Simulation summary

DFT (LDA) run on ordered AlAs0.5Sb0.5 (010) [Pmc2_1, #26], d_slab = 14.4 Å finished: VBM depth below vacuum = 4.98 eV
PET-OMAD-S (machine-learned potential) run on Cd4HgSTe4 [R3m], (11-20) surface, 6.8 Å film finished: surface formation energy = 0.24 J/m²
SG4 run on WTi2Ge2 [P4/mbm, #127] finished: density of states within about 0.4 eV of the Fermi energy = 0.451 states/eV per atom
rev-vdW-DF2 run on Ta6WMo5 [Immm], (001) surface, 20.3 Å film (remark: doubtful: it includes the strain energy of another functional's geometry) finished: surface formation energy = 3.04 J/m²
DFT-PBEsol run on CoAsP [P21/c] (remark: doubtful: two programs disagree under PBEsol) finished: 589 nm refractive index = 5.702, extinction coefficient at 589 nm = 1.857
HISS run on Ti4N3 (100) [I4/mmm, #139], d_slab = 6.3 Å finished: vacuum work function = 2.67 eV
HISS run on CuAgBaSb2, (100) film, about 7 Å thick, orientation given in the ordered crystal's axes, with lithium in place of the outermost copper finished: density of states within about 0.2 eV of the Fermi energy = 0.337 states/eV per atom
HSE12s run on Ga5As3Te3 [Pmm2, #25], Ge replacing Ga (Ge_{Ga}) (next to 3 As and 1 Te), sublattice concentration 1/15 finished: density of states within about 0.4 eV of the Fermi energy = 0.101 states/eV per atom
r2SCAN+SOC run on SnPd7P2Te2 [I4/mmm, #139] finished: density of states within about 0.4 eV of the Fermi energy = 0.384 states/eV per atom
DFT-PBEsol run on CoFeSi (010) [Pnma, #62], d_slab = 3.7 Å finished: density of states within about 0.2 eV of the Fermi energy = 0.997 states/eV per atom, spin polarization near E_F = -33.33 %, maximum site-projected spin moment = 2.340 μ_B
DFT (r2SCAN) run on Heusler HfNi2Al [Fm-3m], Ti substituting for Hf, 1 in 8 finished: density of states within about 0.4 eV of the Fermi energy = 0.648 states/eV per atom
r2SCAN+rVV10 run on ordered In0.5Ga0.5S0.125Se0.875 [P1, #1], neutral Ga vacancy defect (v_{Ga}) (site 4 of 4), 32-atom supercell, referenced to the pure elements (remark: doubtful: it includes the strain energy of another functional's geometry) finished: formation energy = 2.56 eV
DFT-PBEsol run on MoTaN (010) [Cm, #8], d_slab = 4.4 Å finished: density of states within about 0.2 eV of the Fermi energy = 0.623 states/eV per atom
r2SCAN+SOC run on Ti3Pb2SrO9 [Pm, #6], Zr replacing Ti (Zr_{Ti}) (site 2 of 3), sublattice concentration 1/6 (remark: doubtful: the cell isn't fully relaxed) finished: substitutional energy = -0.73 eV
r2SCAN+D3(BJ) run on SrHOI [Pnma], (010) surface, 10.5 Å film finished: EA = 1.37 eV
r2SCAN+SOC run on Tl5BiTe4 [C2/m] (remark: doubtful: the gap is so narrow that the bands may be inverted) finished: m_e* = 0.18 m_e